Computed values

Task: estimate the GGA-PBE result for Dy3Ni4As4 in Pmmm.
Answer: ΔHf -0.90 eV atom⁻¹

Task: estimate the MACE-MPA-0 (machine-learned potential) result for MgZnO2 in P3m1 (+3% shear strain between [1-100] and [11-20]) (remark: without LO-TO splitting).
Answer: maximum zone-center phonon frequency (no LO-TO splitting) 507 cm⁻¹

Task: estimate the DFT-LDA result for K₂LiVS₄ in Fddd, orthorhombic.
Answer: V/N 23.1 Å^3/atom

Task: estimate the r²SCAN result for Ag₂Hg in P6/mmm, hexagonal (on the lattice of Ag2Bi).
Answer: electronic DOS in a window of about ±0.2 eV centered on the Fermi energy 0.373 states/eV per atom